Within HSE06, BaVTeO6 (space group P-31c, trigonal) is found to have a calculated band-gap energy of 3.17 eV.